r²SCAN with HSE06 band edges predicts that the Ti5Si3/Si(001) contact, with segregated W (remark: this method failed a lab check: a barrier's change on adding atoms) has an Ec − EF at the interface of 0.279 eV and an EF − Ev at the interface of 0.840 eV. r²SCAN+rVV10 predicts that Pt(001) on ZnTiO3(0001) (ilmenite structure) has a metal–substrate distance of 1.92 angstrom. r²SCAN+rVV10 gives the Ta(111)–single-layer WS2 interface an unrelaxed separation energy per unit area of 1.72 J/m^2, an interlayer spacing at the contact of 1.97 angstrom, a WF of the contact of 3.89 eV and a ΔE_vac on adding the sheet of 0.524 eV. r²SCAN+rVV10 with HSE06 band edges predicts that Al(100) on TmOI(001) (remark: this method failed a lab check: a barrier's change between two metals on one substrate; 4f levels left out) has an Ec − EF at the interface of 1.57 eV and an EF − Ev at the interface of 2.44 eV. r²SCAN+rVV10 with HSE06 band edges gives TiN(100) on Ge2Sb2Te5(0001) (remark: this method failed a lab check: a barrier's change between two metals on one substrate) an Ec − EF at the interface of -0.237 eV and an EF − Ev at the interface of 0.570 eV. r²SCAN+rVV10 with HSE06 band edges predicts that hexagonal Co(10-10) on Sc2Si2O7(110) (remark: this method failed a lab check: a barrier's change between two metals on one substrate) has an Ec − EF at the interface of 1.77 eV and an EF − Ev at the interface of 4.61 eV. r²SCAN+rVV10 predicts that a film of LaZn(110) on IrSb3(110) has a shortest distance across the interface of 2.54 angstrom. r²SCAN+rVV10 gives a film of SrMg(110) on FeNi3(110) a W_sep of 2.80 J/m^2, a shortest distance across the interface of 2.64 angstrom and a ΔΦ (SrMg relative to FeNi3) of -1.62 eV.